Computed values

Compound  Space group  Functional  Result
Mg$_4$TaPd$_{15}$  #123  r²SCAN  states at the Fermi level per eV per atom of its element (Ta 5d) 0.69; states at the Fermi level per eV per atom of its element (Pd 4d) 0.73
Hf$_3$TiC$_2$Se$_2$  #156  r²SCAN  states at the Fermi level per eV per atom of its element (Hf 5d) 0.25; states at the Fermi level per eV per atom of its element (Ti 3d) 0.61; states at the Fermi level per eV per atom of its element (C 2p) 0.026; states at the Fermi level per eV per atom of its element (Se 4p) 0.024
BaLa$_4$Mn$_5$O$_{15}$  #12  r²SCAN+U  states at the Fermi level per eV per atom of its element (Ba 5d) 0.002; states at the Fermi level per eV per atom of its element (La 5d) 0.002; states at the Fermi level per eV per atom of its element (La 4f) 0.001; states at the Fermi level per eV per atom of its element (Mn 3d) 0.21; states at the Fermi level per eV per atom of its element (O 2p) 0.053
MoCr$_5$  #65  r²SCAN  states at the Fermi level per eV per atom of its element (Mo 4d) 0.20; states at the Fermi level per eV per atom of its element (Cr 3d) 0.13
LaNiIr2  R-3m  r²SCAN  states at the Fermi level per eV per atom of its element (La 5d) 0.20; states at the Fermi level per eV per atom of its element (La 4f) 0.049; states at the Fermi level per eV per atom of its element (Ni 3d) 0.59; states at the Fermi level per eV per atom of its element (Ir 5d) 0.78
Ba3Au2Bi4  C2/m  r²SCAN+rVV10  states at the Fermi level per eV per atom of its element (Ba 5d) 0.30; states at the Fermi level per eV per atom of its element (Au 5d) 0.054; states at the Fermi level per eV per atom of its element (Bi 6s) 0.050; states at the Fermi level per eV per atom of its element (Bi 6p) 0.38
Mg$_6$PdZn$_5$  #10  r²SCAN  states at the Fermi level per eV per atom of its element (Pd 4d) 0.11; states at the Fermi level per eV per atom of its element (Zn 3d) 0.004
FeNiPtCu  #119  r²SCAN  states at the Fermi level per eV per atom of its element (Fe 3d) 0.51; states at the Fermi level per eV per atom of its element (Ni 3d) 0.44; states at the Fermi level per eV per atom of its element (Pt 5d) 0.21; states at the Fermi level per eV per atom of its element (Cu 3d) 0.15
Ca$_2$Ag$_3$Ga$_4$Al  #115  r²SCAN  states at the Fermi level per eV per atom of its element (Ca 3d) 0.37; states at the Fermi level per eV per atom of its element (Ag 4d) 0.081; states at the Fermi level per eV per atom of its element (Ga 4s) 0.049; states at the Fermi level per eV per atom of its element (Ga 4p) 0.57; states at the Fermi level per eV per atom of its element (Al 3p) 0.27
HfTi$_2$Se$_4$  #12  r²SCAN  states at the Fermi level per eV per atom of its element (Hf 5d) 0.57; states at the Fermi level per eV per atom of its element (Ti 3d) 0.77; states at the Fermi level per eV per atom of its element (Se 4p) 0.061
Mn3Sb(PO4)4  Cm  r²SCAN+U  states at the Fermi level per eV per atom of its element (Mn 3d) 0.54; states at the Fermi level per eV per atom of its element (Sb 5s) 0.016; states at the Fermi level per eV per atom of its element (Sb 5p) 0.008; states at the Fermi level per eV per atom of its element (P 3p) 0.007; states at the Fermi level per eV per atom of its element (O 2p) 0.070
AgPu$_2$S$_4$  #227  r²SCAN+rVV10  states at the Fermi level per eV per atom of its element (Ag 4d) 0.007; states at the Fermi level per eV per atom of its element (Pu 6d) 0.13; states at the Fermi level per eV per atom of its element (Pu 5f) 4.22; states at the Fermi level per eV per atom of its element (S 3p) 0.062
Y$_2$NiGe$_3$  #25  r²SCAN  states at the Fermi level per eV per atom of its element (Y 4d) 0.64; states at the Fermi level per eV per atom of its element (Ni 3d) 0.40; states at the Fermi level per eV per atom of its element (Ge 4s) 0.033; states at the Fermi level per eV per atom of its element (Ge 4p) 0.16
Ni5Pt6Zn  Cmmm  r²SCAN  states at the Fermi level per eV per atom of its element (Ni 3d) 1.12; states at the Fermi level per eV per atom of its element (Pt 5d) 0.50; states at the Fermi level per eV per atom of its element (Zn 3d) 0.015
Sc$_5$Pd$_4$Si$_6$  #71  r²SCAN  states at the Fermi level per eV per atom of its element (Sc 3d) 0.53; states at the Fermi level per eV per atom of its element (Pd 4d) 0.12; states at the Fermi level per eV per atom of its element (Si 3p) 0.15
Na3PdO4  P2/c  r²SCAN  states at the Fermi level per eV per atom of its element (Pd 4d) 1.01; states at the Fermi level per eV per atom of its element (O 2p) 0.76